Simulation summary

In4Ga3As7 (R3m), R3m order with 14% unlike pairs | PET-OMAD-S+D3(BJ) (machine-learned potential) | formation enthalpy: -0.16 eV per atom